First-principles data

With r2SCAN+rVV10, we obtain for Sr6GaN5 [P63/mcm] a density ρ of 4.47 g/cm3, an energy relative to competing phases of -12 meV per atom and a cohesive energy of 4.04 eV atom⁻¹. With r²SCAN, we obtain for petedunnite (CaZnSi2O6) [C2/c] a density ρ of 3.85 g/cm3, an energy relative to competing phases of 10 meV per atom and a cohesive energy of 5.87 eV atom⁻¹. With r2SCAN+U, we obtain for CsO3 [P21/c] a density ρ of 3.67 g/cm3 and an energy relative to competing phases of 3 meV per atom. Calculations on Ca3Ga2O6 [R-3m] with r2SCAN+rVV10 yield a density ρ of 3.72 g/cm3, an energy relative to competing phases of 145 meV per atom and a cohesive energy of 5.36 eV atom⁻¹.